{"compound": "Hg3In3As4Se2", "space_group": "P-4m2", "method": "PBE", "E_f [eV atom⁻¹]": -0.14}
{"compound": "Zn3Co4Ge3", "space_group": "I4/mmm, no. 139", "method": "r2SCAN", "E_f [eV atom⁻¹]": -0.04}